Simulation summary

NiAl3 (Pnma), (011) surface
functional: r2SCAN
remark: on (011), with the saddle 0.34 eV below the gas
barrier to splitting gaseous H2O in r2SCAN: 0.00 eV

Ba2Rh2In (C2/c), (11-1) surface
functional: r2SCAN
remark: on (11−1), with the saddle 0.85 eV below the gas
barrier to splitting gaseous H2O in r2SCAN: 0.00 eV

(100)-oriented Sc2Ta3Ge4 surface (#14)
functional: r2SCAN
remark: on (100), with the saddle 1.11 eV below the gas
barrier to splitting gaseous H2O in r2SCAN: 0.00 eV

(311)-oriented MgCu2 surface (#227)
functional: r2SCAN
remark: on (311), with the saddle 0.42 eV below the gas
barrier to splitting gaseous H2O in r2SCAN: 0.00 eV

Y5AsTe4 (R-3m), (10-110) surface
functional: r2SCAN
remark: on (1 0 −1 10), with the saddle 0.13 eV below the gas
barrier to splitting gaseous H2O in r2SCAN: 0.00 eV

(10-10)-oriented LaMg3Sb3 surface (#194)
functional: r2SCAN
remark: on (10−10), O next to Mg, H to Sb
barrier to splitting gaseous H2O in r2SCAN: 0.02 eV
barrier to splitting adsorbed H2O in r2SCAN: 1.20 eV
transition-state energy for splitting H2O in r2SCAN: 0.016 eV
energy of H2O's fragments side by side in r2SCAN: -0.34 eV

TmCu2Ge2 (I4/mmm), (103) surface
functional: r2SCAN
remark: on (103), with the saddle 0.23 eV below the gas
barrier to splitting gaseous H2O in r2SCAN: 0.00 eV

(001)-oriented TiWNi6 surface (#25)
functional: r2SCAN
remark: on the first side of (001), with the saddle 0.14 eV below the gas
barrier to splitting gaseous H2O in r2SCAN: 0.00 eV

(0001)-oriented Ta5Ga2C3 surface (#166)
functional: r2SCAN
remark: on the Ta side of (0001), with the saddle 0.42 eV below the gas
barrier to splitting gaseous H2O in r2SCAN: 0.00 eV

BaGaGe (P63/mmc), (10-14) surface
functional: r2SCAN
remark: on (10−14), with the saddle 0.58 eV below the gas
barrier to splitting gaseous H2O in r2SCAN: 0.00 eV

Ti4Fe (I4/m), (110) surface
functional: r2SCAN
remark: on (110), with the saddle 0.75 eV below the gas
barrier to splitting gaseous H2O in r2SCAN: 0.00 eV

(013)-oriented Sc3AsS surface (#62)
functional: r2SCAN
remark: on (013), with the saddle 1.12 eV below the gas
barrier to splitting gaseous H2O in r2SCAN: 0.00 eV

(130)-oriented Ti3RhN surface (#63)
functional: r2SCAN
remark: on (130), with the saddle 0.81 eV below the gas
barrier to splitting gaseous H2O in r2SCAN: 0.00 eV

(11-22)-oriented Hf5Si3N surface (#193)
functional: r2SCAN
remark: on (11−22), with the saddle 0.87 eV below the gas
barrier to splitting gaseous H2O in r2SCAN: 0.00 eV

(100)-oriented LiRu2B2 surface (#65)
functional: r2SCAN
remark: on (100), with the saddle 0.79 eV below the gas
barrier to splitting gaseous H2O in r2SCAN: 0.00 eV

(110)-oriented Co19Si8B4 surface (#5)
functional: r2SCAN
remark: on the Co side of (110), with the saddle 0.05 eV below the gas
barrier to splitting gaseous H2O in r2SCAN: 0.00 eV

(001)-oriented La4Co2Sn5 surface (#38)
functional: r2SCAN
remark: on the La side of (001), with the saddle 0.20 eV below the gas
barrier to splitting gaseous H2O in r2SCAN: 0.00 eV

Ti4Ta2C5 (C2/m), (131) surface
functional: r2SCAN
remark: on (131), with the saddle 0.36 eV below the gas
barrier to splitting gaseous H2O in r2SCAN: 0.00 eV

(131)-oriented h-TiAl2 surface
functional: r2SCAN
remark: on (131), with the saddle 0.27 eV below the gas
barrier to splitting gaseous H2O in r2SCAN: 0.00 eV

(210)-oriented NbRhGe surface (#62)
functional: r2SCAN
remark: on (210), with the saddle 0.28 eV below the gas
barrier to splitting gaseous H2O in r2SCAN: 0.00 eV

(121)-oriented Hf3Rh4Si4 surface (#71)
functional: r2SCAN
remark: on (121), with the saddle 0.81 eV below the gas
barrier to splitting gaseous H2O in r2SCAN: 0.00 eV

(0001)-oriented 312 MAX phase Ti3SnC2 surface
functional: the study of a molecule's splitting in DFT (r2SCAN, on a path from the gas that only a learned potential relaxed)
remark: on the Ti side of (0001)
barrier to splitting gaseous H2O in r2SCAN: 0.00 eV

(10-11)-oriented HfBe2 surface (#191)
functional: r2SCAN
remark: on (10−11), with the saddle 0.77 eV below the gas
barrier to splitting gaseous H2O in r2SCAN: 0.00 eV

(111)-oriented MgPtIn surface (#216)
functional: r2SCAN
remark: on the Mg side of (111), with the saddle 0.35 eV below the gas
barrier to splitting gaseous H2O in r2SCAN: 0.00 eV